Simulation summary

InTeZn (space group P-3m1, No. 164) by r2SCAN+rVV10 → energy of formation -0.03 eV per atom
AlFe2Sb (space group P-3m1, No. 164) by r2SCAN+rVV10 → energy of formation -0.14 eV per atom
C5N (space group R-3c, No. 167) by r2SCAN+rVV10 → energy of formation 0.12 eV per atom
ordered K0.5Na0.5Se (space group P-421m, No. 113) by r2SCAN+rVV10 → energy of formation -0.93 eV per atom
ZnFe2S4 (space group Ama2) by r2SCAN meta-GGA → energy of formation -0.59 eV per atom
BiCrTi5V (space group Pmm2, No. 25) by DFT (PBEsol) → energy of formation 0.03 eV per atom
Hg2GeSe4 (space group Fd-3m) by r2SCAN+rVV10 → energy of formation -0.07 eV per atom
polar LiO3Os by r2SCAN meta-GGA → energy of formation -1.52 eV per atom
RbAgF3 (space group Pm-3m) by r2SCAN meta-GGA → energy of formation -2.08 eV per atom
Zr6AlGe (space group P-4) by r2SCAN meta-GGA → energy of formation -0.40 eV per atom
BiSe6SrY2 (space group P2/m, No. 10) by r2SCAN meta-GGA → energy of formation -1.61 eV per atom
FeN6Ta3 (space group Cm, No. 8) by r2SCAN meta-GGA → energy of formation -0.98 eV per atom